First-principles data

[DD-PBE0] fluorine interstitial defect in a-In-Zn-O, In/Zn = 2/1, site where it relaxes to a fluoride ion in the -1 charge state, F coordinated to Zn (2.01 Å) and In (2.24 Å), Fermi level at the CBM, relative to ½F2 (remark: a learned potential made the glass; not checked against measurements; one site in one model): charged-state formation energy (q = -1) = -3.67 eV
[r2SCAN+rVV10//rev-vdW-DF2] Ni(CH3CH(CH2)CH3)Cl adsorbed on Al/Ni-terminated NiAl(110) (remark: the same calculation in rev-vdW-DF2 missed its lab check): E_form using solid Ni and CH4, HCl and H2 gases as references = 1.85 eV
[r2SCAN] the Ir vacancy on fcc Ir(331), in a larger cell of 180 sites, ideal cut (remark: not checked against measurements): formation energy relative to the bulk = 0.80 eV
[r2SCAN+rVV10//rev-vdW-DF2] SiH3(ads) on TiSi(210) (Si-term., b < c < a) (remark: the same calculation in rev-vdW-DF2 missed its lab check): formation energy w.r.t. SiH4(g) + H2(g) = -1.01 eV
[HSE06] chlorine interstitial defect in a-Ga-Zn-O, Ga/Zn = 1/1, at a site where it rests at charge -1 as a chloride ion, with Cl bonded to Zn at 2.49 Å, Zn at 2.54 Å, Zn at 2.54 Å, Zn at 2.66 Å, Fermi level at the conduction band minimum, against ½Cl2 (remark: a learned potential made the glass; not checked against measurements; one site in one model; includes a lasting rearrangement of the glass): charged-state formation energy (q = -1) = -0.99 eV
[r2SCAN+rVV10//rev-vdW-DF2] CH3CH2CH2C adsorbed on the Ni/Si termination of NiSi(111) (remark: the same calculation in rev-vdW-DF2 missed its lab check): formation energy w.r.t. CH4(g) + H2(g) = 2.93 eV
[RPBE//rev-vdW-DF2] CH2CHO adsorbed on Ru(0001) (remark: the same calculation in rev-vdW-DF2 missed its lab check): ΔEf (vs. CH4(g), H2O(g), H2(g)) = 2.70 eV
[RPBE//rev-vdW-DF2] MoCp adsorbed on Mo(110) (remark: the same calculation in rev-vdW-DF2 missed its lab check): formation energy relative to Mo(s), CH4(g) and H2(g) = 6.44 eV
[rev-vdW-DF2] AlH2(N(CH3)3) adsorbed on the Rh(111) surface (remark: this method missed its lab check): E_form using solid Al and CH4, NH3 and H2 gases as references = -0.99 eV
[HSE06 (relaxed in HSE06)] fluorine substituting for oxygen in amorphous gallium zinc oxide with Ga:Zn = 1:2, O site with original O–Zn bond lengths of 1.95, 1.97, 2.00 and 2.02 Å, EF at the CBM, referenced to ½F2 and ½O2 (remark: a learned potential made the glass; not checked against measurements; one site in one model; includes a lasting rearrangement of the glass): charged-state formation energy (q = -1) = 0.73 eV
[HISS] F at an interstitial site in amorphous In-Ga-Zn oxide (In:Ga:Zn = 1:1:2 at. ratio), fluoride site in the -1 state, F–cation distances 2.19 Å (Zn), 2.24 Å (In), 2.24 Å (In), EF at the CB edge, vs. ½F2 (remark: a learned potential made the glass; not checked against measurements; one site in one model): charged-state formation energy (q = -1) = -3.69 eV
[HISS] interstitial O in amorphous InGaZnO4 of low density (5.53 g/cm³), at a site where it rests at charge 0 as a peroxide ion, with O bonded to Ga at 1.86 Å, and O bonded to Zn at 2.12 Å, Zn at 2.14 Å, In at 2.22 Å, Fermi level at the conduction band minimum, against ½O2 (remark: a learned potential made the glass; not checked against measurements, and a related check on crystals missed; one site in one model): charged-state formation energy (q = 0) = 0.61 eV, charged-state formation energy (q = -2) = -1.41 eV
[HISS] oxygen interstitial defect in a-In-Zn-O, In/Zn = 1/1, at a site where it rests at charge 0 as a peroxide ion, with O bonded to Zn at 2.16 Å, In at 2.18 Å, In at 2.30 Å, and O bonded to Zn at 2.16 Å, In at 2.16 Å, In at 2.39 Å, Fermi level at the conduction band minimum, against ½O2 (remark: a learned potential made the glass; not checked against measurements, and a related check on crystals missed; one site in one model): charged-state formation energy (q = 0) = 0.87 eV, charged-state formation energy (q = -2) = -1.32 eV
[r2SCAN] nitrogen substituting for oxygen in amorphous indium gallium zinc oxide (In:Ga:Zn = 1:4:1), on the site of the oxygen atom that had bonds of 1.82, 1.96 and 2.08 Å to Ga, Zn and In, EF at the bottom of the conduction band, with respect to ½N2 and ½O2 (remark: a learned potential made the glass; not checked against measurements, and a related check on crystals missed; a single hole may be bound too weakly; one site in one model): charged-state formation energy (q = 0) = 4.49 eV
[HSE06] F on O's site in amorphous In-Ga oxide (In:Ga = 1:5), at an O site originally bonded to Ga at 1.84 Å, Ga at 1.90 Å, Ga at 1.98 Å, Fermi level at the conduction band minimum, against ½F2 and ½O2 (remark: a learned potential made the glass; not checked against measurements; one site in one model; in a larger cell the conduction band may take its electrons): charged-state formation energy (q = -1) = 1.24 eV
[optB88-vdW//rev-vdW-DF2] SiH3SiHSiH3 adsorbed on the Cl-precovered Si-terminated C54-TiSi2(111) surface (10.3 Cl/nm²), 1.36 nm² surface supercell (remark: the same calculation in rev-vdW-DF2 missed its lab check on clean surfaces; the surface itself rearranges; the layer rearranges into a higher form than its reference, and a lower one may exist; an adsorbed state may be short-lived; the layer has a lower arrangement that the search missed; may include a further rebuilding of the surface): formation energy w.r.t. SiH4(g) + H2(g) = 0.07 eV, adsorption energy relative to that on the clean surface (positive = destabilized) = 0.76 eV
[r2SCAN] O vacancy close to the interface between SiO2 and the underlying Si3N4, 0.2 Å from interface 2 in a-SiO2, coordinated by 2 Si, EF at the a-Si3N4 VBM, chemical potential referenced to O2 molecules (remark: one site in one model; the defect moves or rebonds away from this site; not checked against measurements): ΔHf (q = +2) = 5.46 eV, ΔHf (q = +1) = 5.25 eV
[RPBE on r2SCAN geometries] RuTi [Pm-3m], V_{Ru}⁰ center (remark: not checked against measurements): formation energy referenced to bulk Ru = 2.51 eV
[r2SCAN] oxygen vacancy near the a-Al2O3/a-SiO2 interface, depth 5.4 Å in a-Al2O3 from interface 2, site with 2 Al bonds, Fermi level at the a-Al2O3 valence-band maximum, referenced to O2 molecules (remark: one site in one model; not checked against measurements): ΔHf (q = +1) = 3.25 eV, ΔHf (q = 0) = 6.00 eV
[optB88-vdW//rev-vdW-DF2] MoH2(cyclo[CCHCHCHCH])Cp adsorbed on Si-terminated Mo5Si3(110) (remark: the same calculation in rev-vdW-DF2 missed its lab check): formation energy relative to Mo(s), CH4(g) and H2(g) = 9.87 eV
[HISS] O at an interstitial site in amorphous In-Ga-Zn oxide (In:Ga:Zn = 4:1:1 at. ratio), at a site where it rests at charge 0 as a peroxide ion, with O bonded to In at 2.12 Å, Ga at 2.18 Å, and O bonded to Zn at 1.97 Å, In at 2.12 Å, Fermi level at the conduction band minimum, against ½O2 (remark: a learned potential made the glass; not checked against measurements, and a related check on crystals missed; one site in one model; includes a lasting rearrangement of the glass): charged-state formation energy (q = 0) = 0.87 eV, charged-state formation energy (q = -2) = -2.29 eV
[HISS] fluorine substituting for oxygen in amorphous indium gallium oxide with In:Ga = 2:1, O site with bond lengths of 1.87, 1.89 Å (O–Ga) and 2.41, 2.47 Å (O–In) before defect formation, εF at the CBM, μ = ½E(F2) and ½E(O2) (remark: a learned potential made the glass; not checked against measurements; one site in one model): charged-state formation energy (q = +1) = 0.15 eV, charged-state formation energy (q = -1) = 0.06 eV
[DD-PBE0] self-trapped holes (peroxide, charge state +2) in amorphous In-Zn-O (In:Zn = 1:3), on atoms within a few Å of an O site at the top of the valence band, originally bonded to Zn at 1.93 Å, Zn at 1.96 Å, Zn at 1.97 Å, Zn at 2.01 Å, Fermi level at the conduction band minimum, against the perfect film (remark: a learned potential made the glass; not checked against measurements, and a related check on crystals missed; one site in one model): charged-state formation energy (q = +2) = 3.47 eV
[HSE06 (relaxed in HSE06)] one added water molecule (whole or as two hydroxyls) in amorphous In-Ga oxide (In:Ga = 1:1), at a site beside a void where it rests at charge 0 as two hydroxyls, with O bonded to Ga at 1.86 Å, In at 2.14 Å, and O bonded to Ga at 2.01 Å, In at 2.41 Å, In at 2.60 Å, Fermi level at the conduction band minimum, against water vapour (remark: a learned potential made the glass; not checked against measurements, and a related check on crystals missed; without dispersion; one site in one model): charged-state formation energy (q = 0) = -0.39 eV